Computed values

anti-CdI2-type dititanium oxide | PBEsol+DMFT | maximum long-time d-shell magnetic moment in the paramagnetic phase: 0.060 μB | largest unscreened (instantaneous) d-shell local moment: 1.576 μB
Mo3WPt8 [No. 12] | PET-OMAD-S (machine-learned potential) | aggregate shear-wave velocity VS: 2.646 km s⁻¹ | elastic Debye temperature θD: 357.7 K
CrSeI [No. 11], nanosheet, 1 layer | r2SCAN+rVV10 | electron affinity (EA): 4.47 eV
α-gallium oxide [No. 167], Hg-for-Ga substitution, 1 in 16 | PBEsol | calculated largest spacing between adjacent energy levels near the Fermi level: 1.630 eV | calculated occupied-unoccupied gap: 0.000 eV; vs lab value: undoped Ga2O3 (α, corundum, R-3c): band gap = 5.1 eV
NbCo2Al3 [No. 123] | HSE06 | N(E) within ~0.2 eV of EF: 0.308 states/eV per atom
Sc2NS [No. 194] | r2SCAN | E_form: -2.15 eV/atom
(001) Ti4W surface [No. 11], 6.9 Å film | HSE06 | N(E) within ~0.2 eV of EF: 0.912 states/eV per atom
FePt2Zn [No. 123], Mn-for-Fe substitution, 1 in 8 | PBEsol | N(E) within ~0.4 eV of EF: 0.523 states/eV per atom | degree of spin polarisation around EF: -34.69 % | total spin magnetic moment of the cell: 28.19 μB | largest single-site spin moment (m_max): 3.576 μB